compound	symmetry	case	theory	remark	result
amorphous SiO2 with 4.1 OH per nm²	-	band of the twist of CH2 bonded to C and N (mixed with the rock of CH3 bonded to C; 3 modes per cell) at the reacting site after the step O-H* + Hf(NEtMe)4 → O-Hf(NEtMe)3* + HNEtMe, 1.5 nm² cell	rev-vdW-DF2	such values missed their lab check in r2SCAN+rVV10; one small patch, and a learned potential made the glass; the product may have lower forms	harmonic freq. (intensity-weighted avg.) 1282 cm⁻¹
bare Si(100), with buckled dimers (p(2×2))	-	band of the Si-Cl stretch of Cl bonded to Si (mixed with the motion of the slab's own bonds; one mode per cell) at the reacting site after the step MoO2Cl2 → MoO2Cl* + Cl*, 1.2 nm² cell	rev-vdW-DF2	the product may have lower forms	harmonic frequency 508 cm⁻¹
β-Si3N4(0001) with 6.0 NH2 and 6.0 NH per nm²	-	band of the antisymmetric C-H stretch of CH3 bonded to Si (2 modes per cell) at the reacting site after the step N-H* + SiMe2(NMe2)2 → N-SiMe(NMe2)2* + CH4, 1.5 nm² cell	rev-vdW-DF2	such values missed their lab check in r2SCAN+rVV10; the product may have lower forms	harmonic freq. (intensity-weighted avg.) 2996 cm⁻¹
hydroxylated m-HfO2(-111) surface (OH coverage: 2.3 nm⁻² terminal, 2.3 nm⁻² bridging)	-	band of the antisymmetric C-H stretch of CH2 bonded to C and Zn (one mode per cell) at the reacting site after the step O-H* + ZnEt2 → O-ZnEt* + C2H6, 1.3 nm² cell	DFT (PBEsol)	such values missed their lab check in r2SCAN+rVV10; the product may have lower forms	harmonic frequency 3008 cm⁻¹
4H-carborundum	P63mc, No. 186	H–H complex (H_i–H_i), 4H polytype, charge 0, C3v symmetry, local vibrational mode: the 2nd highest of 3, mainly a rattling of the whole H2 molecule, 2-fold degenerate	DFT (r2SCAN)	-	harmonic vibrational frequency 1278 cm⁻¹; harmonic vibrational frequency ω calculated with the smaller number of displacements used for comparing DFT functionals 1286 cm⁻¹
indium gallium zinc oxide (InGaZnO4)	P2/m, No. 10	vacancy–H complex (V_Ga–H_i), Ga and Zn ordered in rows, charge -2, Cs symmetry, local vibrational mode: the 2nd highest of 3, a bend or wag of H across its bond to O	HSE06 at r2SCAN's lattice	-	harmonic vibrational frequency 979 cm⁻¹
monoclinic zirconium(IV) oxide	-	Al–H complex (Al_Zr–H_i), charge -2, C1 symmetry, local vibrational mode: the highest of 3	HSE06 at r2SCAN's lattice	-	harmonic frequency calculated in the 72-atom host supercell with one k-point 1507 cm⁻¹
clean GaN(10-10)	-	gain peak (mostly the O-H stretch of OH bonded to Ga) in the infrared difference spectrum (after less before, reacting groups only, field normal to the surface, 20 cm-1 line width) of the step H2O(g) → OH* + H* (at two bonded surface atoms (bare Ga and bare N)), 1.3 nm² cell	r2SCAN+rVV10	the product may have lower forms	harmonic frequency 3751 cm⁻¹
clean AlN(10-10)	-	band of the bend of NH bonded to three Al (2 modes per cell) at the reacting site after the step N2H4(g) → N2H3* + H* (at two bonded surface atoms (bare Al and bare N)), 1.2 nm² cell	DFT (PBEsol)	the product may have lower forms	harmonic freq. (intensity-weighted avg.) 852 cm⁻¹
clean (0001) surface of ruthenium	-	band of the Ru-C stretch of CH bonded to two C and Ru (mixed with the Ru-N stretch of NH bonded to C and Ru; the lower in wavenumber of 2 such; one mode per cell) at the reacting site after the step aniline → NHPh* + H* (aniline dissociates at a bond to H), 1.0 nm² cell	r2SCAN+rVV10	such values missed their lab check in r2SCAN+rVV10; the product may have lower forms	harmonic frequency 458 cm⁻¹; harmonic frequency with H replaced by D 444 cm⁻¹
h-boron nitride	-	B–H complex (B_N–H_i), at the measured lattice, charge -1, Cs symmetry, local vibrational mode: the only one, mainly a stretch of B-H	hybrid DFT (HSE06)	-	harmonic vibrational frequency 2523 cm⁻¹
hydroxylated α-Al2O3(0001), with 15.3 bridging OH per nm²	-	band of the bend of OH bonded to two Al (the 3rd highest in wavenumber of 3 such; one mode per cell) at the reacting site before the step O-H* + MoCl5 → O-MoCl4* + HCl, 1.4 nm² cell	r2SCAN+rVV10	such values missed their lab check in r2SCAN+rVV10; less sure, as it couples to atoms that were held	harmonic frequency 759 cm⁻¹; harmonic frequency with H replaced by D 603 cm⁻¹